{"formula": "Al2O3 on In0.5Ga0.5As(001) (As-term.)", "case": "As atom (bonded to 1 Ga at 2.48 Å, 1 In at 2.69 Å and 1 Al at 2.73 Å; 2.3 Å from the defect's centre; 0.8 Å into the In0.5Ga0.5As from the interface) at an As dangling bond (backed by one Al, one Ga and one In) with added OH (charge -1; spin moment 1 μB; 0.1 Å into the In0.5Ga0.5As from the interface) in a stack", "xc": "r²SCAN ΔSCF on HSE06 geometries", "remark": "atoms' shifts narrowly missed their lab check; one small model of the interface; the alloy is an ordered stand-in; the mean of any spin-split line; the passivant doesn't stay bonded at the defect; the defect has rebonded away from its first site", "change in the same atom's As 3d binding energy on introducing the defect [eV]": -1.17}
{"formula": "zinc-blende gallium monoarsenide", "case": "missing As atom next to a Cu dopant on a Ga site, charge -1, atom: As with 1 Cu at 2.30 Å and 3 Ga at 2.41 to 2.43 Å, 2.3 Å from the defect", "xc": "r²SCAN ΔSCF", "remark": "such values missed their lab check; one k-point can split like atoms by about 0.3 eV", "ΔBE(As 3d) vs. defect-free bulk [eV]": -0.71, "initial-state contribution to the As 3d core-level shift relative to the perfect crystal [eV]": -0.73, "final-state term of the As 3d CLS (referenced to the defect-free bulk) [eV]": 0.02}